Simulation summary

According to DFT (PBE), Ga substituting for Zn in Al₅Zn₂ (space group C2/m) (1 of 10 replaced) has a lattice parameter a of 9.610 angstrom, a b of 2.869 angstrom, a c-axis length of 8.351 angstrom, an average distance from the dopant site to its 12 nearest neighbors of 2.869 angstrom and a relative variation of the volume per atom of 0.430 %.

At the DFT (PBE) level, Ga substituting for Sn (site 2 of 3) in Sn₃GeO₈ (space group Pmmm) (1 of 6 replaced) shows a lattice parameter a of 3.137 angstrom, a b of 6.663 angstrom, a c-axis length of 6.713 angstrom, an average distance from the dopant site to its 6 nearest neighbors of 1.998 angstrom and a relative variation of the volume per atom of -2.011 %.

According to DFT (PBEsol), Ti substituting for Zr in tetragonal ZrO₂ (1 of 8 replaced) (remark: doubtful: the cells may differ in a second way, such as a distortion that only some of them made, so their differences needn't come from the stated change) has a lattice parameter a of 3.588 angstrom and a c-axis length of 5.076 angstrom.

At the DFT-LDA level, Bi₃SbSeTe₅ (space group Cm) shows a lattice parameter a of 19.74 angstrom, a b of 4.277 angstrom, a c-axis length of 7.416 angstrom, a ρ of 7.835 g/cm³, an average nearest-neighbor distance of 2.986 angstrom and an angle β between the conventional lattice vectors a and c of 97.19 degrees.

According to DFT (PBE), Si2CGe (space group P3m1) has a lattice parameter a of 3.485 angstrom and a c-axis length of 11.80 angstrom.

At the PBE+D3(BJ) level, Pt substituting for Au in AuBr (space group P42/ncm) (1 in 16) shows a lattice parameter a of 4.142 angstrom, a c-axis length of 12.53 angstrom, an average distance from the dopant site to its 2 nearest neighbors of 2.437 angstrom and a relative variation of the volume per atom of -1.655 %.

At the PBE+D3(BJ) level, Cl substituting for Se in In₂SeS (space group R3m) (Cl doping level: 14.3%) shows a lattice parameter a of 3.965 angstrom, a c-axis length of 24.43 angstrom, an average distance from the dopant site to its 3 nearest neighbors of 2.709 angstrom and a relative variation of the volume per atom of 0.497 %.

According to DFT (PBEsol), Al₂GaN₃ (space group P3m1) has a lattice parameter a of 3.124 angstrom, a c-axis length of 7.650 angstrom, a ρ of 4.256 g/cm³, an average nearest-neighbor distance of 1.901 angstrom and a minimum atomic pair distance r_min of 1.887 angstrom.

At the DFT (PBE) level, CuPt-ordered InGaSb2 (space group R3m) shows a lattice parameter a of 4.533 angstrom, a c-axis length of 22.25 angstrom, a ρ of 5.385 g/cm³, an average nearest-neighbor distance of 2.734 angstrom and a minimum atomic pair distance r_min of 2.688 angstrom.

According to DFT (PBEsol), Co₃Pt (space group Cmmm) has a lattice parameter a of 5.104 angstrom, a b of 7.142 angstrom, a c-axis length of 2.591 angstrom, a ρ of 13.08 g/cm³, an average nearest-neighbor distance of 2.548 angstrom and an average distance d_avg from Co to the 12 nearest atoms of 2.556 angstrom.

According to PBE+D3(BJ), Ta substituting for W (site 1 of 2) in MoW₃S₈ (space group P6̄m2) (Ta doping level: 16.7%) has a lattice parameter a of 3.171 angstrom, a c-axis length of 24.14 angstrom, an average distance from the dopant site to its 6 nearest neighbors of 2.439 angstrom and a relative variation of the volume per atom of 0.853 %.

At the DFT (PBEsol) level, Sn substituting for Nb in SbNbTe4 (space group P2/m) (1 in 4) shows a lattice parameter a of 6.119 angstrom, a b of 3.951 angstrom, a c-axis length of 7.403 angstrom, an average distance from the dopant site to its 6 nearest neighbors of 2.971 angstrom and a relative variation of the volume per atom of 1.725 %.

According to r2SCAN+D3(BJ), W₂SSe₃ (space group P3m1) has a lattice parameter a of 3.263 angstrom and a c-axis length of 12.91 angstrom.

At the DFT-LDA level, PtNiF₆ (space group R3̄) shows a lattice parameter a of 4.763 angstrom and a c-axis length of 13.46 angstrom. Measurements on it find a = 4.94, c = 13.69 Å (LiSbF6 type, powder).

At the DFT (PBEsol) level, Au substituting for Zn in wurtzite ZnS (Au doping level: 25%) shows a lattice parameter a of 3.796 angstrom, a c-axis length of 6.348 angstrom, an average distance from the dopant site to its 4 nearest neighbors of 2.403 angstrom and a relative variation of the volume per atom of 2.895 %.

At the DFT (PBEsol) level, Ge substituting for N (site 1 of 4) in Ga₃YN₄ (space group P3m1) (Ge doping level: 6.25%) shows a lattice parameter a of 3.312 angstrom, a c-axis length of 11.19 angstrom, an average distance from the dopant site to its 4 nearest neighbors of 2.487 angstrom and a relative variation of the volume per atom of 3.327 %.